DFT results

When triclinic NaLiMo₂O₂Br₂F₈ (0 0 1) (space group P1̄, #2) is calculated with r2SCAN+rVV10, the IP is 7.50 eV. We ran r2SCAN on monoclinic Sn₃Ge₅Si₂O₂₀ (space group P2, #3) and found that its D_calc is 6.21 g/cm3, its energy relative to the most stable decomposition products is 52 meV/atom and its cohesive energy is 5.20 eV/atom. We ran r2SCAN on tetragonal zinc phosphide (1 0 0) and found that its specific surface energy is 0.61 J m⁻². We ran HSE06 on monoclinic RbTeO₃ (space group C2/c, #15) and found that its calculated energy band gap is 1.83 eV. When gamma-indium(III) selenide (space group P6₁, #169) is calculated with r2SCAN+rVV10, the D_calc is 5.36 g/cm3, the energy relative to the most stable decomposition products is -20 meV/atom and the cohesive energy is 3.35 eV/atom. Experimentally, In2Se3 (orthorhombic) has a density of 5.67 g/cm³. Experimentally, In2Se3 (phase not stated) has a cohesive energy of 3.05 eV per atom (heats of formation). When orthorhombic TbCoC₂ (space group Amm2, #38) is calculated with r2SCAN (remark: 4f moments left out), the net spin moment is 0.00 μ_B/atom. When cubic Ca₃NdO₄ (space group Pm3̄m, #221) is calculated with r2SCAN, the shear elastic modulus is 82 GPa and the Young's modulus (Y) is 202 GPa. We ran r2SCAN+rVV10 on LiSc3S4 (space group R-3m) and found that its bulk modulus B0 is 78 GPa. We ran r2SCAN on hexagonal SrAu₄Zn (space group P6̄m2, #187) and found that its shear elastic modulus is 17 GPa and its Young's modulus (Y) is 49 GPa. We ran r2SCAN with independent particles and HSE06's gap, where absorption reaches 1 per μm on monoclinic Cs₂AuPO₄ (space group C2/m, #12) (gap: HSE06, wavelength: 589, thickness: 500) and found that its threshold energy hν for an absorption coefficient of 1 per micron is 3.10 eV. We ran r2SCAN on hexagonal KNb₃C₂S₂ (space group P6₃/mmc, #194) and found that its volume per atom is 15.6 Å³/atom. When SrTaN2 (space group R-3m) is calculated with r2SCAN, the volume per atom is 13.2 Å³/atom. We ran rev-vdW-DF2 on Sn3TaSe2 (space group P63/mmc) and found that its formation energy from the elements is -0.40 eV/atom. When triclinic LiGaGe₂Si₅As₂ (space group P1, #1) is calculated with r2SCAN+rVV10, the formation energy from the elements is -0.17 eV/atom. We ran HSE06 on orthorhombic SrSmFeO₄ (space group Aem2, #39) (wavelength: 193) and found that its index of refraction at λ = 193 nm (HSE06) is 2.10 and its birefringence at 193 nm from the HSE06 band structure is 0.188. When orthorhombic K₂PtS₂ (space group Immm, #71) is calculated with r2SCAN+rVV10, the net spin moment is 0.00 μ_B/atom. When monoclinic CaCo₂O₄ (space group P2/m, #10) is calculated with HSE06, the calculated energy band gap is 3.86 eV. When Y3SiSe2 (space group Immm) is calculated with PBEsol, the intrinsic resistivity at 300 K is 19.4 micro-ohm cm. We ran r2SCAN on cubic Ba₃AgBi₄O₁₂ (space group Im3̄, #204) and found that its D_calc is 8.01 g/cm3, its energy relative to the most stable decomposition products is 52 meV/atom, its cohesive energy is 4.24 eV/atom and its electronic density of states at the Fermi level N(EF) is 0.11 per eV per atom. When rhombohedral TlScTe₂ (space group R3̄m, #166) is calculated with r2SCAN+rVV10, the formation energy from the elements is -1.08 eV/atom. When Na2ScIn3Te6 (space group P-3m1) is calculated with the bands' velocities (r2SCAN, with PBEsol's spin-orbit correction), the plasma frequency (r2SCAN, with any SOC correction) is 2.60 eV. When monoclinic NaPb₂LaSnSe₅ (space group Cm, #8) is calculated with Meep, on r2SCAN with the gap of HSE06, the polarization extinction ratio (PER) of the wire grid at 365 nm is 49.9 dB and the wire-grid transmission for the passed polarisation at 365 nm is 60 %. We ran DD-r2SCANH with spin-orbit coupling on NaLiSn2Br3Cl3 (space group R3) and found that its energy by which the lowest direct gap exceeds the band gap with the DD-r2SCANH functional is 0.02 eV. We ran r2SCAN on δ-AuSn (112̄4) and found that its work function is 4.67 eV.